Computed values

reaction Ti(N(CH3)2)4* → Ti(CH3NCH2)(N(CH3)2)3* + H* on Si-terminated C54-TiSi2(111) precovered with 13.2 H per nm², simulation cell of 1.82 nm² in the surface plane / rev-vdW-DF2 (remark: the layer has a lower arrangement that the search missed; the surface itself rearranges; counts from the reactant's rearranged layer; the search may have missed a lower arrangement of the layer; may include a further rebuilding of the surface) / C-H bond length in the transition state (breaking bond): 1.78 angstrom / abs(ν_imag) at the TS, rigid slab: 569 1/cm / Bader charge on the adsorbate in the transition state (net): -0.84 e / zero-point energy correction to the forward activation energy: -0.10 eV